First-principles data

Q: What does MACE-MPA-0 (machine-learned potential) give for MnGeF$_6$ in P$\bar{1}$?
A: The Debye temperature from elastic constants is 360.2 K.

Task: estimate the LDA (VWN) result for hcp niobium (remark: doubtful: it includes the strain energy of another functional's geometry).
Answer: E − E$_{bcc}$ 322.3 meV/atom

Task: estimate the r²SCAN result for S2 Sb1 Sn1 Y4 in P2/m (ε_biax = -0.8% in the (010) plane).
Answer: d$_{max}$ from S to its first coordination shell 2.893 Å and ε$_⊥$ (normal to the (010) plane) 0.619 %

Task: estimate the PBEsol+DMFT result for HfFe$_2$B$_2$ in I4/mmm.
Answer: largest persistent d-electron local moment in the paramagnet 0.777 μ_B, maximum instantaneous local moment of a d shell 1.881 μ_B and mass enhancement m*/m 1.940

Q: What does HSE06+D3(BJ) give for VZr$_2$Pt$_2$S$_{10}$ in P$\bar{3}$m1?
A: The net magnetic moment μ is 0.07 μB per atom.

Task: estimate the TM result for V$_2$MoCrN$_4$ in P$\bar{6}$m2.
Answer: calculated E$_{gap}$ 0.00 eV

Task: estimate the GGA-PBEsol result for Na2MgSnS4 in I-42m.
Answer: electron effective mass m* 0.29 m₀

Q: What does DSH give for Na$_2$SeS in P6$_3$mc (-0.8% biaxial strain in the (10-10) plane)?
A: The calculated direct gap E$_g$,dir is 2.541 eV.

Q: What does TM give for LaAu$_2$CdGa$_2$ in P$\bar{3}$m1 (remark: doubtful: the cell isn't fully relaxed)?
A: The electronic DOS in a window of about ±0.2 eV centered on the Fermi energy is 0.508 states/eV per atom.

Q: What does LDA give for Ba$_2$ScTaO$_6$ in P4/mmm (-1.5% uniaxial strain along [001], other dimensions held)?
A: The total energy per atom referenced to zero strain is 3.343 meV/atom and the uniaxial stress (+ tensile, − compressive) is -4.905 GPa.

Q: What does r²SCAN give for CdPbSeTe in P4/nmm (at 1 GPa) (remark: doubtful)?
A: The reflectance R at λ = 589 nm is 48.67 %, the optical constant n at 589 nm is 4.527 and the absorption index k at 589 nm is 2.175.

Task: estimate the HSE06 result for AuIn$_3$P$_2$Te$_2$ in P$\bar{4}$m2.
Answer: calculated direct gap E$_g$,dir 0.254 eV